gaseous Hf2(acac)2(OiPr)6 in the saturated vapor over solid Hf2(acac)2(OiPr)6, molecular crystal, space group P-1, 1 formula unit per primitive cell, hypothetical packing copied from the Zr analogue by r²SCAN+rVV10//rev-vdW-DF2 (remark: the same calculation in rev-vdW-DF2 missed its lab check on differences between like compounds; melting and decomposition are ignored) => mole fraction in the saturated vapor at a total pressure of 1 Torr 1